Simulation summary

When the ligand redistribution Ga(CH<sub>3</sub>)<sub>3</sub>(g) + GeH<sub>4</sub>(g) → GaH(CH<sub>3</sub>)<sub>2</sub>(g) + GeH<sub>3</sub>CH<sub>3</sub>(g) is calculated with PW6B95-D3(BJ)//ωB97X-D3(BJ) (remark: not checked against measurements), the heat of reaction ΔH at 298 K is 4.8 kJ/mol.